First-principles data

DFT-PBEsol run on AgInY4 (space group P4/mmm), (110)-oriented surface, 7.5 Å thin film finished: work function φ = 3.2 eV